Al2LiAgTe4 (I-4) was studied in AM05, where its cell volume per atom equals 30.4 Å³ per atom.